We ran optB88-vdW//rev-vdW-DF2 on the reaction Mo((CH3)3CN)2(N(CH3)2)2* → Mo(CH3C(CH2)(CH3)N)((CH3)3CN)(N(CH3)2)2* + H* on Mo(110) precovered with 14.3 Al per nm² (simulation cell of 1.75 nm² in the surface plane) (remark: the same calculation in rev-vdW-DF2 missed its lab check on clean surfaces' barriers) and found that its intrinsic activation energy of the surface step, from the adsorbed reactant is 1.28 eV, its apparent activation barrier, referenced to the gas-phase reactant is -0.93 eV and its ΔE_a,app (covered − clean), with gas-phase reference states is 2.89 eV.
When the surface reaction Co(CH2CHCH2)(CO)3(ads) → Co(CH2CHCH)(CO)3(ads) + H(ads) on Co/Si-terminated CoSi(100) initially covered with N(CH3)2 at 2.6 per nm² (simulation cell of 1.56 nm² in the surface plane) is calculated with RPBE//rev-vdW-DF2 (remark: an adsorbed state may be short-lived; the reactant is unbound in this method, so this means little), the intrinsic activation energy of the surface step, from the adsorbed reactant is 0.39 eV.
We ran RPBE//rev-vdW-DF2 on the reaction Cu(P(CH3)3)(acac)* → Cu(CH3C(O)CHC(CH2)O)(P(CH3)3)* + H* on Al-terminated θ-CuAl2(001) precovered with 21.9 Cu per nm² (1.83 nm² cell, acac: acetylacetonate) (remark: the surface itself rearranges; a bond is so stretched that an adsorbate may be little more than its pieces; the layer rearranges into a lower form than its reference; an adsorbed state may be short-lived; it may split as it lands; counts from the reactant's rearranged layer; the top may be too high, as its layer is in a higher form than the reactant's; the layer is metastable) and found that its intrinsic activation energy of the surface step, from the adsorbed reactant is 1.36 eV.
We ran optB88-vdW//rev-vdW-DF2 on the formation of HCO* and OH* from HCOOH* on rhodium (211) precovered with CH2CHCH2 at an areal density of 2.8 × 10¹⁴ cm⁻² (simulation cell of 1.07 nm² in the surface plane) (remark: the same calculation in rev-vdW-DF2 missed its lab check on clean surfaces' barriers; the layer rearranges into a higher form than its reference, and a lower one may exist) and found that its intrinsic activation energy of the surface step, from the adsorbed reactant is 0.50 eV and its ΔE_a,app (covered − clean), with gas-phase reference states is 0.23 eV.
When the elementary step CH3CH2CH2* + * → CH3CHCH2* + H* on Ir(100) is calculated with r2SCAN+rVV10//rev-vdW-DF2 (remark: the same calculation in rev-vdW-DF2 missed its lab check), the intrinsic activation energy of the surface step, from the adsorbed reactant is 0.17 eV.
When the reaction Si3H8* → SiH3SiH2SiH2* + H* on Si-terminated IrSi(011) (axes b < a < c) precovered with 7.6 Si per nm² (1.57 nm² cell) is calculated with optB88-vdW//rev-vdW-DF2 (remark: the same calculation in rev-vdW-DF2 missed its lab check on clean surfaces' barriers), the intrinsic activation energy of the surface step, from the adsorbed reactant is 0.51 eV, the activation barrier for the back reaction starting from separately adsorbed products is 1.53 eV and the apparent activation barrier, referenced to the gas-phase reactant is -0.17 eV.
When Al(C2H5)3I(ads) → Al(C2H5)3(ads) + I(ads) on Al/Cu-terminated η2-CuAl(001) in the b < c < a axis setting is calculated with rev-vdW-DF2 (remark: this method missed its lab check; only an estimate, as no saddle converged), the intrinsic activation energy of the surface step, from the adsorbed reactant is 0.52 eV.
When the elementary step SiH2Br2* + * → SiH2Br* + Br* on Mo5Si3(110) with Si termination is calculated with rev-vdW-DF2 (remark: this method missed its lab check; it probably has a faster way to split), the intrinsic activation energy of the surface step, from the adsorbed reactant is 0.64 eV and the apparent activation barrier, referenced to the gas-phase reactant is -0.83 eV.
When Si2H6* → 2 SiH3* over Ni–Si-terminated NiSi(111) bearing 8.6 CO per nm² (simulation cell of 1.16 nm² in the surface plane) is calculated with RPBE//rev-vdW-DF2 (remark: the surface itself rearranges; the saddle has no imaginary mode on a rigid slab; the layer rearranges into a higher form than its reference, and a lower one may exist; DFT didn't follow the whole path; the reactant is unbound in this method, so this means little), the intrinsic activation energy of the surface step, from the adsorbed reactant is 3.04 eV.
We ran rev-vdW-DF2 on the reaction Si(CH3)2(N(C(CH3)(NCH3))(CH3))* → Me-amd* + Si(CH3)2* on Co(0001) (Me-amd: N,N'-dimethylacetamidinate) (remark: this method missed its lab check) and found that its intrinsic activation energy of the surface step, from the adsorbed reactant is 0.29 eV.
When the decomposition of adsorbed Al(acac)(CH3CH(CH2)CH3)2 to adsorbed Al(CH3CH(CH2)CH3)2 and adsorbed acetylacetonate on the Al/Ru-terminated (110) surface of RuAl (acac: acetylacetonate) is calculated with optB88-vdW//rev-vdW-DF2 (remark: the same calculation in rev-vdW-DF2 missed its lab check; the barrier may be too low, as DFT didn't follow the whole path; DFT didn't follow the whole path), the intrinsic activation energy of the surface step, from the adsorbed reactant is 0.97 eV and the apparent activation barrier, referenced to the gas-phase reactant is -1.44 eV.
We ran optB88-vdW//rev-vdW-DF2 on the reaction SiBrI* → SiBr* + I* on Si-terminated ZrSi2(021) (axes c < a < b) (remark: the same calculation in rev-vdW-DF2 missed its lab check) and found that its intrinsic activation energy of the surface step, from the adsorbed reactant is 0.15 eV.
When the reaction SiClN(CH3)2* → N(CH3)2* + SiCl* on Sc/Si-terminated ScSi(010) (axes c < a < b) is calculated with optB88-vdW//rev-vdW-DF2 (remark: the same calculation in rev-vdW-DF2 missed its lab check; further bonds break past the saddle), the intrinsic activation energy of the surface step, from the adsorbed reactant is 0.60 eV.
We ran rev-vdW-DF2 on WCl6* dissociation to WCl5* + Cl* over Si-precovered, Si-terminated tetragonal WSi2(112) (14.5 adatoms/nm²) (simulation cell of 1.24 nm² in the surface plane) (remark: this method missed its lab check on clean surfaces' barriers; the layer rearranges into a lower form than its reference; an adsorbed state may be short-lived; the search may have missed a lower arrangement of the layer) and found that its intrinsic activation energy of the surface step, from the adsorbed reactant is 0.07 eV.
We ran RPBE//rev-vdW-DF2 on the reaction Ni(EtCp)* → Ni* + (EtCp)* on Al-terminated NiAl(100) and found that its intrinsic activation energy of the surface step, from the adsorbed reactant is 1.53 eV.
We ran r2SCAN+rVV10//rev-vdW-DF2 on the reaction Sc(Me-amd)3* → Sc(CH3NC(CH3)NCH2)(Me-amd)2* + H* on Al/Sc-terminated Al3Sc(111) precovered with 15.3 Al per nm² (2.03 nm² cell, Me-amd: N,N'-dimethylacetamidinate) (remark: the same calculation in rev-vdW-DF2 missed its lab check on clean surfaces' barriers; the surface itself rearranges; the layer rearranges into a higher form than its reference, and a lower one may exist) and found that its intrinsic activation energy of the surface step, from the adsorbed reactant is 1.77 eV and its apparent activation barrier, referenced to the gas-phase reactant is -1.21 eV.
When the reaction W(CO)4* → W(CO)3* + CO* on W(110) is calculated with RPBE//rev-vdW-DF2 (remark: a ligand is bound by another atom than usual), the intrinsic activation energy of the surface step, from the adsorbed reactant is 0.59 eV.
When the elementary step AlHCl2* + * → AlCl2* + H* on Ni2Al3(10-11) with Al termination is calculated with rev-vdW-DF2 (remark: this method missed its lab check), the intrinsic activation energy of the surface step, from the adsorbed reactant is 0.50 eV and the apparent activation barrier, referenced to the gas-phase reactant is -1.89 eV.
We ran r2SCAN+rVV10//rev-vdW-DF2 on the reaction Ru(tmm)(CO)3* → Ru(CH2C(CH)CH2)(CO)3* + H* on Ru(10-15) precovered with 8.9 CO per nm² (1.69 nm² cell, tmm: trimethylenemethane) (remark: the same calculation in rev-vdW-DF2 missed its lab check on clean surfaces' barriers; an adsorbed state may be short-lived) and found that its intrinsic activation energy of the surface step, from the adsorbed reactant is 1.11 eV.
When the reaction HfCp2Cl2* → HfCp2Cl* + Cl* on Si-terminated HfSi(210) (axes b < c < a) is calculated with rev-vdW-DF2 (remark: this method missed its lab check), the intrinsic activation energy of the surface step, from the adsorbed reactant is 0.09 eV and the apparent activation barrier, referenced to the gas-phase reactant is -1.87 eV.
When the reaction Hf(NH3)F* → Hf(NH2)F* + H* on Hf/N-terminated HfN(100) is calculated with optB88-vdW//rev-vdW-DF2 (remark: the same calculation in rev-vdW-DF2 missed its lab check; the barrier may be too low, as DFT didn't follow the whole path), the intrinsic activation energy of the surface step, from the adsorbed reactant is 0.19 eV.
We ran r2SCAN+rVV10//rev-vdW-DF2 on MoF5(a) → MoF4(a) + F(a) on Si-terminated t-MoSi2(112) predosed to a coverage of 6.5 Cl atoms/nm² (simulation cell of 1.24 nm² in the surface plane) (remark: the same calculation in rev-vdW-DF2 missed its lab check on clean surfaces' barriers; the surface itself rearranges; the layer rearranges into a higher form than its reference, and a lower one may exist; may include a further rebuilding of the surface) and found that its intrinsic activation energy of the surface step, from the adsorbed reactant is 0.54 eV and its apparent activation barrier, referenced to the gas-phase reactant is -1.09 eV.
We ran optB88-vdW//rev-vdW-DF2 on dissociation of adsorbed Zr(CH3O)(CH3) into adsorbed Zr(CH3O) and CH3 on the Al-terminated (110) surface of D0₂₃ ZrAl3 (remark: the same calculation in rev-vdW-DF2 missed its lab check; the saddle has no imaginary mode on a rigid slab) and found that its intrinsic activation energy of the surface step, from the adsorbed reactant is 0.73 eV.
We ran RPBE//rev-vdW-DF2 on the reaction SiH2I2* → SiH2I* + I* on Si-terminated NiSi2(111) precovered with 8.7 Cl per nm² (1.15 nm² cell) (remark: the surface itself rearranges; the barrier may be too high, as the path starts above the reactants' lowest state; the layer rearranges into a higher form than its reference, and a lower one may exist; the reactant is unbound in this method, so this means little) and found that its intrinsic activation energy of the surface step, from the adsorbed reactant is 3.94 eV.
When the elementary step N(CH3)2* + * → CH3NCH2* + H* on Pt(111) is calculated with rev-vdW-DF2 (remark: this method missed its lab check), the intrinsic activation energy of the surface step, from the adsorbed reactant is 0.41 eV.
When the reaction SiHCl3* → SiCl3* + H* on Si-terminated MnP-type RhSi(011) (axes b < a < c) precovered with 3.8 PF3 per nm² (1.58 nm² cell) is calculated with r2SCAN+rVV10//rev-vdW-DF2 (remark: the same calculation in rev-vdW-DF2 missed its lab check on clean surfaces' barriers), the intrinsic activation energy of the surface step, from the adsorbed reactant is 0.22 eV and the apparent activation barrier, referenced to the gas-phase reactant is -0.25 eV.
We ran r2SCAN+rVV10//rev-vdW-DF2 on the surface reaction AlCl3(ads) → AlCl2(ads) + Cl(ads) on Al/Ir-terminated IrAl(110) initially covered with PF3 at 2.9 per nm² (simulation cell of 1.02 nm² in the surface plane) (remark: the same calculation in rev-vdW-DF2 missed its lab check on clean surfaces' barriers) and found that its intrinsic activation energy of the surface step, from the adsorbed reactant is 0.37 eV and its apparent activation barrier, referenced to the gas-phase reactant is -2.03 eV.
We ran rev-vdW-DF2 on the reaction SiCl4* → SiCl3* + Cl* on Si-terminated Mo3Si(110) precovered with 4.4 Cl per nm² (simulation cell of 1.35 nm² in the surface plane) (remark: this method missed its lab check on clean surfaces' barriers; DFT didn't follow the whole path) and found that its intrinsic activation energy of the surface step, from the adsorbed reactant is 0.24 eV and its activation barrier for the back reaction starting from separately adsorbed products is 1.57 eV.